Task: estimate the transition-state theory on r2SCAN+rVV10 result for the reaction C6H13S* → C6H13* + S* at a full inhibitor layer of hexanethiol (bound by HexSH → C6H13S* + ½ H2; 6.1 per nm²) on clean W(110) (1.48 nm² surface unit cell) (remark: this method missed its lab check on layers' densities and losses; the products may lie far above their lowest places; the reference surface relaxed to a lower form).
Answer: log10 of the reverse rate constant in s⁻¹ at 250 °C 7.3

Task: estimate the ωB97X-D3(BJ) result for the transition state of the gas-phase protolysis TaBr5 + N2H4 → Ta(NH2NH)Br4 + HBr (singlet path, step 1 of 2).
Answer: H-Br bond distance (bond that forms during the reaction) 2.16 angstrom and Mayer bond order of the H–Br bond formed in the reaction 0.22

Q: What does r2SCAN+rVV10 give for the reaction O-WF5* + ZnEt2 → O-WEtF4* + ZnEtF (ligand swap with a co-reactant; following O-H* + WF6 → O-WF5* + HF; the grafted W is bonded to one O of the surface) on α-cristobalite SiO2(101) terminated by 4.9 non-geminal single silanol groups per nm² (surface cell area 1.63 nm²)?
A: The transition-state Bader charge of the reacting W atom is 3.30 e, the transition-state Bader charge of the reacting F atom is -0.68 e, the transition-state Bader charge of the reacting Zn atom is 0.95 e and the transition-state Bader charge of the reacting C atom is -0.39 e.

Task: estimate the r2SCAN+rVV10 result for the reaction O-H* + Zr(NMe2)4 → O-Zr(NMe2)3* + HNMe2 (first ligand exchange) on monoclinic HfO2(-111) with hydroxyl coverages of 2.3 OH/nm² (terminal) and 2.3 OH/nm² (bridging) (surface cell area 1.31 nm²) (remark: not checked against measurements).
Answer: binding energy before reaction (negative if bound) -3.22 eV, E(separated products) − E(separated reactants) -3.56 eV and reaction energy from separated reactants to adsorbed products, before desorption -3.52 eV

Q: What does harmonic transition-state theory on optB88-vdW//rev-vdW-DF2 give for the reaction star-C4* → CCC* + C* on Co/Si-terminated CoSi(100) (star-C4: three bare carbon atoms around a fourth) (remark: the same calculation in rev-vdW-DF2 missed its lab check on barriers)?
A: The log10 of the rate constant of the forward reaction in s⁻¹ at 200 °C is -1.3, the log10 of the rate constant of the forward reaction in s⁻¹ at 300 °C is 1.3 and the log10 of the rate constant of the forward reaction in s⁻¹ at 400 °C is 3.2.

Q: What does BEEF-vdW on rescaled rev-vdW-DF2 geometries give for substitutional In at the Ru site 1.3 Å below the Al-terminated RuAl(100) surface (remark: the same calculation in rev-vdW-DF2 missed its lab check on pure metals)?
A: The formation energy of substitutional In at the Ru site relative to InH3(g) − 3/2 H2(g) and Ru(s) is 0.41 eV and the segregation energy relative to the equivalent site 4.3 Å below the surface (negative if this site is favored) is 1.17 eV.

Q: What does optB88-vdW//rev-vdW-DF2 give for the elementary step SiH3F* + * → SiH3* + F* on Mo(110) (remark: the same calculation in rev-vdW-DF2 missed its lab check; it probably has a faster way to split)?
A: The barrier height from the adsorbed reactant to the transition state is 1.30 eV and the apparent activation barrier, referenced to the gas-phase reactant is -1.00 eV.

Task: estimate the B2GP-PLYP-D3(BJ)//ωB97X-D3(BJ) result for gaseous (SiF3)2O (name: hexafluorodisiloxane) (remark: not checked against measurements; the ion is at best metastable).
Answer: anion vertical detachment energy 2.79 eV

Task: estimate the r2SCAN+rVV10 result for HfO2:In (Pca2₁, 18.8% cation-site substitution, 4.69% of O sites vacant for charge balance) (fully relaxed Hf26In6O61 supercell, one special quasi-random structure).
Answer: mean static dielectric constant at fixed strain 23.1, static dielectric tensor component ε11 at fixed strain, with 1 along the long axis a 19.7, κ along b (static, fixed strain) 22.4 and static dielectric constant parallel to the polarization axis c at constant strain 27.2

Task: estimate the r2SCAN+rVV10 result for TiO2 (anatase, 16 f.u.) with Ba on 1 of the Ti sites and 2 H in interstitial positions (stress-free C2 structure, lowest-energy arrangement identified) (remark: not checked against measurements).
Answer: min. lattice const. 3.760 angstrom, median of the lattice constants a, b and c 3.760 angstrom, largest of the lattice constants a, b and c 10.205 angstrom, volume per formula unit 36.06 Å³ and largest atomic shift from an ideal position 0.99 angstrom

Q: What does HSE06 on r2SCAN geometries give for a Ga atom (bonded to 4 O; 3.76 Å from the defect) at an O vacancy holding one H (charge +1; as H on metal; the missing O was bonded to 2 In and 1 Zn; nearest metals In at 2.1 Å, In at 2.1 Å, Zn at 2.7 Å, Zn at 3.6 Å and Zn at 3.6 Å) in low-density amorphous InGaZnO4 (5.53 g/cm³) (remark: such values missed their lab check; a learned potential made the glass)?
A: The ⁷¹Ga quadrupole coupling constant (C_Q) is 20.1 MHz.

Task: estimate the rev-vdW-DF2//r2SCAN+rVV10 result for GeCl4 adsorbed on bare Si0.5Ge0.5(100) slab whose surface dimers are buckled with p(2×2) periodicity (1.22 nm² surface unit cell) (remark: not checked against measurements; one random arrangement of the alloy).
Answer: adsorption energy for molecular (undissociated) adsorption, negative if favorable -0.45 eV

Task: estimate the scalar-relativistic LDA result for a single gas-phase pair of neutral Ru and Bi atoms (lowest-lying state found, central collision (b = 0), energy in the centre-of-mass frame) (remark: not checked against measurements; lacks spin-orbit coupling, which matters here).
Answer: turning-point distance for a collision energy of 1 eV 1.914 angstrom, turning-point distance for a collision energy of 3 eV 1.855 angstrom, turning-point distance for a collision energy of 10 eV 1.717 angstrom, turning-point distance for a collision energy of 30 eV 1.522 angstrom and turning-point distance for a collision energy of 100 eV 1.260 angstrom

Task: estimate the harmonic transition-state theory on rev-vdW-DF2 result for Al–ligand bond cleavage in Al(N(CH3)2)Cl2* yielding AlCl2* + N(CH3)2* on the Al-terminated γ-TiAl (110) facet (remark: this method missed its lab check on barriers).
Answer: log10 of the rate constant of the forward reaction in s⁻¹ at 200 °C 4.0, log10 of the rate constant of the forward reaction in s⁻¹ at 300 °C 5.7, log10 of the rate constant of the forward reaction in s⁻¹ at 400 °C 6.8, lg(k_rev/s⁻¹) at 300 °C, site-normalised, unit coverages 8.2 and log10 of the reactive uptake coefficient per gas-surface collision at T = 300 °C 0.0

Task: estimate the r2SCAN+rVV10 result for (0001)-oriented wurtzite-type GaN between Mo-terminated MoN(0001) electrodes at zero bias (8 cation planes thick, NiAs-type MoN strained to fit the film, single domain, at the interface that the polarization points away from) (remark: not checked against measurements; an interface reacted).
Answer: interface distance d from the film's terminal cations to the electrode's first atomic layer 2.65 angstrom, rumpling of the electrode's first atomic plane 0.01 angstrom, Bader charge per unit area of the electrode half nearer the interface 4.64 e/nm², Bader atomic charge averaged over the film's outermost N atoms -1.58 e and greatest out-of-plane protrusion of the film's N atoms past its interfacial cation layer 0.83 angstrom

Task: estimate the LAK + Boltzmann transport with a constant mean free path result for hexagonal Lu3NiGa5 (P-62m, #189) (relaxed using the r2SCAN functional) (remark: not checked against measurements).
Answer: orbital contribution to the transverse MR ratio (3-axis avg., B·λ = 100 T·nm) 2.5 %, orbital contribution to the transverse MR ratio (3-axis avg., B·λ = 1000 T·nm) 69 %, three-axis-averaged longitudinal orbital magnetoresistance at Bλ = 100 T·nm 0.99 % and three-axis-averaged longitudinal orbital magnetoresistance at Bλ = 1000 T·nm 18 %